HSE06+D3 run on Cu2ZnGeTe3Se [Cm] finished: calculated smallest direct band-gap energy Eg,dir = 0.71 eV, calculated band gap including spin-orbit coupling = 0.37 eV, volumetric mass density = 6.10 g/cm^3, energy above the convex hull of competing phases = 26 meV/atom
r²SCAN run on Gd2Zn [I4/mmm] finished: site magnetic moment (max.) = 7.41 μB, μ0M = 2.33 T, magnitude of the spin polarization at the Fermi level = 29 %, energy change from FM to the most stable non-FM ordering = 23 meV per magnetic atom
r²SCAN run on LaTaO4 [Cmc21] finished: calculated smallest direct band-gap energy Eg,dir = 3.96 eV
GGA-PBEsol run on RhPd2 [I4/mmm] finished: volumetric mass density = 12.28 g/cm^3, energy above the convex hull of competing phases = 78 meV/atom, density of states at the Fermi level = 2.01 per eV per atom
HSE06 with spin-orbit coupling where it matters, at 300 K run on strontium dialuminate (SrAl₄O₇) [C2/c] finished: n-type DOS effective mass md* at the HSE06 level = 0.43 m₀
r2SCAN+rVV10 run on AgIn₃P₂Se₂ [P-4m2] finished: ΔHf = -0.42 eV atom⁻¹
r2SCAN+rVV10 run on Ag₂GeHgSe₃Te [Cm] (remark: with most of the surface rearranged) finished: degree of elongation of the equilibrium particle shape = 1.01, ECS flatness = 1.097, fractional area of the dominant set of symmetry-equivalent faces on the Wulff polyhedron = 30 %, area-weighted mean surface energy from the Wulff construction = 0.38 J/m^2, nanoparticle formation energy (size 5 nm) = -0.099 eV atom⁻¹, particle sphericity from the Wulff construction = 0.93
r²SCAN run on Ca7CuV8O16 [C2], (100) surface finished: surface energy γ = 1.00 J/m^2
r²SCAN run on L12 Cu3Au [Pm-3m], (111) surface finished: r2SCAN energy change on adsorption of H₂O without dissociation = -0.31 eV
r2SCAN+U run on InO₉V₃ [C2/c] finished: volumetric mass density = 3.14 g/cm^3, energy above the convex hull of competing phases = 3 meV/atom
HSE run on BiLaS₃ [Pnma] finished: calculated band-gap energy = 2.28 eV
r²SCAN run on β-NiZn [Pm-3m], (110) surface finished: surface energy γ = 1.67 J/m^2